Simulation summary

rev-vdW-DF2 predicts that the dissociation of adsorbed Ta(CH<sub>3</sub>OH)(CH<sub>3</sub>O)<sub>3</sub>(NH) to adsorbed Ta(CH<sub>3</sub>O)<sub>3</sub>(NH) and CH<sub>3</sub>OH on N-terminated ε-TaN(10-11) has a Ta-O distance in the transition state (breaking bond) of 3.40 Å, a magnitude of the transition state's imaginary frequency (rigid slab) of 100 cm-1, a net Bader charge on the adsorbate in the transition state of -0.59 e and a zero-point correction to the forward barrier of -0.05 eV.